According to r2SCAN+rVV10, CsCdInS3 (C2/c, no. 15) has a G of 13 GPa and a Young's modulus of 34 GPa.

According to r²SCAN, WSi (P2_13, no. 198) has a mass density of 12.26 g/cc, an energy above the lowest-energy combination of other phases of 78 meV/atom, a cohesive energy per atom of 6.48 eV/atom and a Fermi-level density of states of 0.52 per eV per atom.

At the r²SCAN level, Zr36IrAl17C18 (Amm2) shows a mass density of 5.53 g/cc, a cohesive energy per atom of 6.44 eV/atom and a Fermi-level density of states of 0.342 per eV per atom.

According to r2SCAN+D4, C16H17O2N (P21) has a total magnetic moment per atom of 0.00 μB/atom.

At the r²SCAN level, La2O3 (P21/m) shows an incompressibility of 63 GPa. As measured, La2O3 (A-type hexagonal, P-3m1) has a bulk modulus of 113 GPa.

At the r²SCAN level, orthorhombic SiS2 shows a G of 6 GPa and a Young's modulus of 16 GPa.

At the r²SCAN level, the (102) MgCd2GeTe4 surface (I-4, no. 82) shows a specific surface energy of 0.21 J m⁻².

According to r2SCAN+rVV10, CsRbPdGe2 (Pmma) has a total magnetic moment per atom of 0.00 μB/atom.

According to r2SCAN+U, Zn2Fe3RhO8 (R-3m, no. 166) has a largest atomic magnetic moment of 4.01 μB, a spontaneous magnetization of 0.00 T and an energy gain of the FM state over the most stable alternative spin configuration of -7 meV per magnetic atom.

According to r²SCAN, TiV2Au2C2 (R-3m, no. 166) has a total magnetic moment per atom of 0.00 μB/atom.

At the r²SCAN level, V5FeNi2 (P-4m2, no. 115) shows a mass density of 7.24 g/cc, an energy above the lowest-energy combination of other phases of 42 meV/atom, a cohesive energy per atom of 4.79 eV/atom and a Fermi-level density of states of 1.11 per eV per atom.

According to r²SCAN, the (001) TiTa2Fe2CoAs3 surface (Imm2, no. 44) (ISPIN = 1) (remark: may be polar) has a specific surface energy of 2.52 J m⁻².